DFT results

Compound	Symmetry	System	Method	Remark	Result
amorphous Ga-Zn oxide (Ga:Zn = 1:1)	-	O atom (bonded to 2 Ga and 2 Zn at 1.90 to 2.35 Å), defect-free, quenched sample 1	HSE06 on r2SCAN geometries	such values missed their lab check; a learned potential made the glass	C_Q(¹⁷O) -3.89 MHz
an O vacancy in amorphous InGaZnO4 of low density (5.24 g/cm³)	-	mean over O sites bonded to 2 In + 1 Ga	DFT-r2SCAN	a learned potential made the glass; not checked against measurements	ΔE vs the average O site for the +2 charge state 0.13 eV
the reaction CH2CC* → CHCC* + H* on Ru(10-15)	-	-	r2SCAN+rVV10//rev-vdW-DF2	not checked against measurements	reaction energy E_rxn, non-interacting separate adsorbates 0.10 eV
gaseous Mo(SiH3O)2Br2	-	-	PBE0-D3(BJ)//ωB97X-D3(BJ)	the singlet is spin-contaminated, so the true gap may be twice this	singlet energy relative to the triplet 33.1 kJ mol⁻¹
the aqueous equilibrium [Au(OH)2(H2O)2]⁺ ⇌ [Au(OH)3(H2O)] + H⁺	-	-	PBE0-D3(BJ)/SMD//B3LYP-D4 with no outer waters and a literature proton hydration energy	the same calculation in ωB97M-V/SMD missed its lab check; the method's mean absolute error on like measurements is 4.1 log units	negative base-10 logarithm of the acid dissociation constant at 25 °C -1.4
gas-phase reaction In(iPr)3 → InH(iPr)2 + propene	-	-	transition-state theory on r2SCAN-D4//PBE0-D3(BJ)	not checked against measurements	log10 of the high-pressure-limit unimolecular rate constant k∞ in s⁻¹ at 200 °C -1.4; log10 of the high-pressure-limit unimolecular rate constant k∞ in s⁻¹ at 300 °C 0.9; log10 of the high-pressure-limit unimolecular rate constant k∞ in s⁻¹ at 400 °C 2.7
β-trisilicon tetranitride	-	carbon–vacancy defect pair (C(Si)–v(N)), charge +1, Cs symmetry, local vibrational mode: the 2nd highest of 2	DFT-r2SCAN	-	harmonic wavenumber 1210 cm⁻¹; ω_harm (¹²C → ¹³C at the defect's C) 1182 cm⁻¹
elemental silicon (Si)	-	substitutional bismuth impurity (Bi(Si)), charge +1, no free-carrier scattering, 1e20 defects/cm³	r2SCAN + T-matrix and Boltzmann transport	this method missed its lab check on dopants that give free carriers	lattice thermal conductivity at 300 K with a boundary scattering length of 20 nm 13.7 W/(m·K); lattice thermal conductivity at 300 K with a boundary scattering length of 100 nm 26.4 W/(m·K); lattice thermal conductivity at 300 K with a boundary scattering length of 1000 nm 37.6 W/(m·K)
a single Ru adatom on W(110) with Ta in a quarter of its top layer	-	-	DFT-PBEsol	not checked against measurements; the added element's arrangement is assumed	lowest hopping diffusion barrier 1.189 eV
InP:Se (F-43m, N_Se = 3.1×10²⁰ cm⁻³, 1.56% of P sites)	-	periodic array of neutral dopants, at the undoped r2SCAN+rVV10 lattice, no spin-orbit coupling	LAK on r2SCAN geometries	not checked against measurements	energy shift of the top of the valence band on doping, with the cores of the host atoms lined up -0.027 eV; valence-band-edge spectral weight after doping 99 %; Se-projected weight of the valence-band edge 0.5 %; shift of the conduction band minimum on doping, referenced to the host atomic cores -0.052 eV; spectral weight PKm(k) of the conduction band edge state 98 %; Se character of the CBM 1.1 %
gas-phase dissociative ionization e⁻ + acac → CH3C(O)CHCO⁺ + CH3 + 2 e⁻	-	parent molecule: the neutral radical of the acetylacetonato ligand	PBE0-D3(BJ)//ωB97X-D3(BJ)	not checked against measurements	thermochemical threshold Eth(0 K) 10.65 eV
copper (Cu)	Fm3̄m	(111) intrinsic stacking fault, under 3% tensile strain along the plane's normal, counting the work against that constant stress	LDA on r2SCAN geometries	not checked against measurements	fault energy per unit area 40.7 mJ/m²